Rh2ZnTe (R-3m), (10-17) surface; r2SCAN; surface formation energy: 0.86 J m-2
BaIrSi3 (I4mm); r2SCAN; magnetic moment per atom: 0.00 μB per atom
CsDyCdS3 (Cmcm, #63); r²SCAN+rVV10; ΔHf: -1.70 eV atom⁻¹
Bi6CdO4(PO4)4 (P-1, #2); r2SCAN; ΔHf: -1.94 eV atom⁻¹
KBaScPoO6 (F-43m, #216); r2SCAN; ΔHf: -2.28 eV atom⁻¹
SmRuGe (P4/nmm, #129), pair: Ge Ru; PET-OMat, in a cluster expansion on structures that the potential relaxed and DFT didn't (remark: or higher); order–disorder transition temperature from an MLIP-based cluster expansion: 4000 K; complete disordering temperature (MLIP-based cluster expansion): 4000 K
Cu16Zn8TiSi7Te16S16 (P2, #3); r²SCANh; magnetic moment per atom: 0.00 μB per atom
Mg4As2Te (Fd-3m, #227), carriers: holes; HSE06 with spin-orbit coupling where it matters, averaged at 300 K, over all directions; average hole effective mass (HSE06): 0.81 m_e
Sc4Cu3Ag (Im-3m), neutral Cu vacancy, Cu-rich; r2SCAN; E_f: 1.29 eV
Bi3Al5O12 (Ia-3d, #230); r²SCAN+rVV10; rigidity modulus: 89 GPa; Young modulus: 229 GPa
Ba3ScSb3 (Cmce); r²SCAN+rVV10; magnetic moment per atom: 0.00 μB per atom
full-Heusler Co2FeGe, (110) surface plane, slab: large; RPBE; DFT-RPBE adsorption energy E_ads of H: -0.56 eV; DFT-RPBE adsorption energy E_ads of Cl: -1.18 eV; DFT-RPBE ΔΔE_ads(H − Cl): 0.62 eV
CdZnBe2Te4 (I-4, #82); r²SCAN+rVV10; magnetic moment per atom: 0.00 μB per atom
Ti3MoAl2 (P-3m1, #164); r2SCAN; average vacancy-set energy: 2.24 eV
double perovskite La2NiOsO6; r2SCAN; maximum on-site magnetic moment: 1.58 μ_B; magnetisation μ0M: 0.00 T; energy of the lowest non-ferromagnetic order relative to the ferromagnetic state: -45 meV per magnetic atom
NaSrHO (P4/nmm); r2SCAN; atomic volume: 15.9 Å³/atom
Ga3Al4SbAs4P2 (Imm2, #44); r2SCAN; rigidity modulus: 46 GPa; Young modulus: 114 GPa
Cd2TiGeO6 (P2_1/c, #14); r2SCAN; ρ_calc: 6.90 g/cc; E_hull (compound itself excluded from the hull): 48 meV per atom; atomisation energy per atom: 4.82 eV atom⁻¹
3C-silver; r²SCAN+rVV10; ΔHf: 0.00 eV atom⁻¹
K2PbSnI2Cl4 (P2_1/c, #14), (010) surface plane; r²SCAN+rVV10; surface formation energy: 0.21 J m-2
K4Ti3Cl10 (P2_1/c, #14); r²SCAN+U; rigidity modulus: 8 GPa; Young modulus: 21 GPa
Ru2ZrSi (Fm-3m); r2SCAN; B0: 236 GPa
LiZn2InSe4 (Pmn21); HSE06; magnetic moment per atom: 0.00 μB per atom
TiBe3 (R-3m, #166); r²SCAN+rVV10; magnetic moment per atom: 0.23 μB per atom